First-principles data

gas-phase Cu(Me-amd) + OH -> Cu(CH<sub>3</sub>NC(CH<sub>2</sub>)NCH<sub>3</sub>) + H<sub>2</sub>O, Me-amd: N,N'-dimethylacetamidinate; ωB97X-D3(BJ); Hirshfeld charge on the Cu in the first product 0.38 e; O-H distance (new bond in the second product) 0.96 Å; O-H Mayer bond order (new bond in the second product) 1.00; Hirshfeld charge on the O in the second product -0.33 e